With r²SCAN, we obtain for V5PtC2 in Immm an enthalpy of formation of -0.53 eV per atom.
Calculations on C5FeS5 in C2/c, monoclinic with r2SCAN+rVV10 yield an enthalpy of formation of 0.65 eV per atom.
With SCAN, we obtain for GeGaSbSe in P3m1, trigonal (remark: doubtful: it includes the strain energy of another functional's geometry) an enthalpy of formation of -0.23 eV per atom.
Calculations on HfAg3 in P4/nmm, tetragonal with GGA-PBEsol yield an enthalpy of formation of -0.03 eV per atom.
Calculations on Mn4Co2PdNi in Amm2, orthorhombic with r²SCAN yield an enthalpy of formation of -0.26 eV per atom.
With GGA-PBEsol, we obtain for Fe4IrNiGe2 in P-4m2, tetragonal an enthalpy of formation of -0.14 eV per atom.
With HSE, we obtain for LaPd2Ga in P6_3/mmc, hexagonal (remark: doubtful: it includes the strain energy of another functional's geometry) an enthalpy of formation of -1.01 eV per atom.
With r²SCAN, we obtain for TiNi3SiGe in P-6m2, hexagonal an enthalpy of formation of -0.22 eV per atom.
With HSE, we obtain for PbAu2GeO4 in I222, orthorhombic an enthalpy of formation of -0.74 eV per atom.
Calculations on Ca5PdAg4 in P4/mmm, tetragonal with HSE (remark: doubtful: it includes the strain energy of another functional's geometry) yield an enthalpy of formation of -0.36 eV per atom.
Calculations on Ag2MgSnSe2Te2 in C2 with PET-OMat-S (machine-learned potential) yield an enthalpy of formation of -0.41 eV per atom.
Calculations on In2Al4AsPSb4 in Cm with r²SCAN yield an enthalpy of formation of -0.27 eV per atom.
With MACE-MPA-0 (machine-learned potential), we obtain for Ca4Ni4Cd in C2/m, monoclinic an enthalpy of formation of -0.18 eV per atom.
With PET-OMat-S (machine-learned potential), we obtain for Fe3Mo in Pm-3n, cubic an enthalpy of formation of 0.10 eV per atom.
Calculations on BeZn4S3Se2 in I-4m2, tetragonal with r²SCAN yield an enthalpy of formation of -0.94 eV per atom.
With GGA-PBEsol, we obtain for NiGaGe2O6 in R3, rhombohedral an enthalpy of formation of -1.43 eV per atom.
With r²SCAN, we obtain for BaCaCu2As2 in P-3m1, trigonal an enthalpy of formation of -0.93 eV per atom.
With LDA, we obtain for ScTiAg4 in P4/mmm, tetragonal (remark: doubtful: it includes the strain energy of another functional's geometry) an enthalpy of formation of -0.17 eV per atom.
Calculations on VTiTaO6 in P42nm with SOGGA yield an enthalpy of formation of -2.77 eV per atom.
Calculations on PdPt2SbTe in P2_1/m, monoclinic with LDA (remark: doubtful: it includes the strain energy of another functional's geometry) yield an enthalpy of formation of -0.17 eV per atom.
Calculations on ZrTeSe in P-3m1, trigonal with rev-vdW-DF2 yield an enthalpy of formation of -1.13 eV per atom.
With vdW-DF3-opt2, we obtain for NaGaS2 in I-42d, tetragonal an enthalpy of formation of -1.05 eV per atom.
Calculations on Au6Al in R-3, rhombohedral with r²SCAN yield an enthalpy of formation of -0.08 eV per atom.
Calculations on Zr2Pt2GaAl in P-6m2 with SG4 yield an enthalpy of formation of -0.96 eV per atom.